Computed values

Lu3AlO6 (space group Cmc2_1), +2.4% (100) biaxial strain; PBEsol; energy relative to the unstrained structure: 13.71 meV per atom; half-trace of the in-plane stress tensor (compression negative): 7.702 GPa
InAlS3 (space group P63/mmc), +1% biaxial strain in the (10-10) plane; PET-MAD-S 1.6 (machine-learned potential); energy relative to the unstrained structure: 1.519 meV per atom; half-trace of the in-plane stress tensor (compression negative): 1.146 GPa
Ag7Al (space group Fmmm), strained +3% in shear between [010] and [100]; SevenNet-0 (machine-learned potential); energy relative to the unstrained structure: 0.994 meV per atom; shear stress: 0.605 GPa
Heusler Ni2CuSn, -2% (111) biaxial strain; CHGNet 0.3.0 (machine-learned potential); energy relative to the unstrained structure: 5.122 meV per atom; half-trace of the in-plane stress tensor (compression negative): -3.027 GPa
Sr3Mg2Ag2Bi4 (space group P-3m1), -1.2% (0001) biaxial strain; vdW-DF2; energy relative to the unstrained structure: 2.785 meV per atom; half-trace of the in-plane stress tensor (compression negative): -1.077 GPa
delafossite AgAlO2 (space group R-3m), -2.4% uniaxial strain along [1-100], other dimensions held; MACE-MPA-0 (machine-learned potential); energy relative to the unstrained structure: 6.092 meV per atom; uniaxial stress σ (positive in tension): -7.304 GPa
CaEuFe4Si4 (space group Cmmm), -3% (010) biaxial strain; HSE06 (remark: doubtful); energy relative to the unstrained structure: 15.09 meV per atom; half-trace of the in-plane stress tensor (compression negative): -4.828 GPa
Sc5GeSeS4 (space group C2/m), (010) in-plane biaxial strain of +3.6%, no out-of-plane cell relaxation; MACE-MPA-0 (machine-learned potential); energy relative to the unstrained structure: 24.60 meV per atom; half-trace of the in-plane stress tensor (compression negative): 4.911 GPa
Nb8Au (space group I4/mmm), +1% (001) biaxial strain; GFN1-xTB (tight binding); energy relative to the unstrained structure: 1.371 meV per atom; half-trace of the in-plane stress tensor (compression negative): 1.017 GPa
ZnO2 (space group Pa-3), +3% uniaxial deformation along [111], cell otherwise fixed; PET-MAD-S 1.6+D3(BJ) (machine-learned potential); energy relative to the unstrained structure: 6.355 meV per atom; uniaxial stress σ (positive in tension): 7.110 GPa
C2H6Hg (space group P21/c), +1.12% shear strain between [001] and [010]; r2SCAN+D3(BJ)-ATM; energy relative to the unstrained structure: 0.064 meV per atom; shear stress: 0.071 GPa
ZnS (space group P6_3mc), ε_[11-20] = -1.2%, uniaxial; PET-OMAD-S (machine-learned potential); energy relative to the unstrained structure: 0.816 meV per atom; uniaxial stress σ (positive in tension): -1.165 GPa
Ga2AlAs3 (space group Cmc2_1), ε_[100] = -1.5%, uniaxial; GFN1-xTB (tight binding); energy relative to the unstrained structure: 1.388 meV per atom; uniaxial stress σ (positive in tension): -1.300 GPa
Cu2O (space group Imma), +1% (010) biaxial strain; PET-MAD-S 1.6 (machine-learned potential) (remark: doubtful: it relaxed to a cell whose proportions differ from the given one's by over 8%); energy relative to the unstrained structure: 0.039 meV per atom; half-trace of the in-plane stress tensor (compression negative): 0.177 GPa
rocksaline MgWN2, +2% (0001) biaxial strain; MACE-MPA-0 (machine-learned potential); energy relative to the unstrained structure: 9.911 meV per atom; half-trace of the in-plane stress tensor (compression negative): 7.563 GPa
InAlSe3 (space group Cmc2_1), (010) in-plane biaxial strain of +3%, no out-of-plane cell relaxation; r2SCAN+D3(BJ); energy relative to the unstrained structure: 17.26 meV per atom; half-trace of the in-plane stress tensor (compression negative): 3.423 GPa
ScSiSe3 (space group R-3), +4.5% biaxial strain in the (0001) plane; rev-vdW-DF2; energy relative to the unstrained structure: 32.49 meV per atom; half-trace of the in-plane stress tensor (compression negative): 4.596 GPa
Cu2SiSe3 (space group Cc), (010) in-plane biaxial strain of +2.25%, no out-of-plane cell relaxation; MACE-MPA-0+D3(BJ) (machine-learned potential); energy relative to the unstrained structure: 9.537 meV per atom; half-trace of the in-plane stress tensor (compression negative): 3.167 GPa
Al6N2P3As (space group P3m1), +1% (0001) biaxial strain; PET-OMat-S (machine-learned potential); energy relative to the unstrained structure: 1.876 meV per atom; half-trace of the in-plane stress tensor (compression negative): 1.692 GPa
cubic perovskite SrSiO3, (001) in-plane biaxial strain of -1.5%, no out-of-plane cell relaxation; rSCAN; energy relative to the unstrained structure: 7.963 meV per atom; half-trace of the in-plane stress tensor (compression negative): -8.601 GPa
B20 CrGe (space group P213), +1.5% uniaxial strain along [111]; SevenNet-l3i5 (machine-learned potential); energy relative to the unstrained structure: 1.707 meV per atom; uniaxial stress σ (positive in tension): 2.690 GPa
Ta5Ru (space group Cmmm), strained +1.5% in shear between [010] and [100]; SevenNet-0 (machine-learned potential); energy relative to the unstrained structure: 0.280 meV per atom; shear stress: 0.343 GPa
Rb2MnBr4 (space group Fmmm), ε_[001] = -1%, uniaxial; SevenNet-l3i5 (machine-learned potential); energy relative to the unstrained structure: 0.291 meV per atom; uniaxial stress σ (positive in tension): -0.264 GPa
C14H18Br2At2N2 (space group P-1), +1.5% uniaxial deformation along [100], cell otherwise fixed; PBEsol; energy relative to the unstrained structure: -0.018 meV per atom; uniaxial stress σ (positive in tension): 0.084 GPa
CaV2O6 (space group C2/m), ε_[010] = -0.5%, uniaxial; PBEsol; energy relative to the unstrained structure: 0.118 meV per atom; uniaxial stress σ (positive in tension): -0.713 GPa
Zr3GeO8 (space group I-42m), ε_[001] = +1.6%, uniaxial; PET-OMAD-S (machine-learned potential); energy relative to the unstrained structure: 2.317 meV per atom; uniaxial stress σ (positive in tension): 4.192 GPa
GaAl2P3 (space group Cc), ε_[100] = +2%, uniaxial; SevenNet-0 (machine-learned potential); energy relative to the unstrained structure: 2.270 meV per atom; uniaxial stress σ (positive in tension): 1.803 GPa
Mg2Hg3Zn2Te7 (space group R3m), -2.25% (10-10) biaxial strain; r2SCAN; energy relative to the unstrained structure: 7.335 meV per atom; half-trace of the in-plane stress tensor (compression negative): -1.568 GPa
3R-LaCuO2, (11-20) in-plane biaxial strain of +3%, no out-of-plane cell relaxation; PBEsol; energy relative to the unstrained structure: 24.51 meV per atom; half-trace of the in-plane stress tensor (compression negative): 6.931 GPa
CuInSn6 (space group R-3), -3.6% uniaxial deformation along [1-100], cell otherwise fixed; LDA (remark: doubtful); energy relative to the unstrained structure: 9.459 meV per atom
CoNi2CuSn4 (space group P3m1), strained +2.25% in shear between [0001] and [11-20]; PET-MAD-S 1.6 (machine-learned potential); energy relative to the unstrained structure: 1.932 meV per atom; shear stress: 1.599 GPa
Pb4SnSTe4 (space group I4/mmm), ε_[001] = -0.8%, uniaxial; PET-OMAD-S (machine-learned potential); energy relative to the unstrained structure: 0.774 meV per atom; uniaxial stress σ (positive in tension): -0.993 GPa